First-principles data

Compound; Functional; Remark; Reaction energy with each species adsorbed separately [eV]
OC(O)CC(O)O* dissociation to OC(O)CCO* + O* at the (100) surface of iridium; RPBE//rev-vdW-DF2; not checked against measurements; 0.27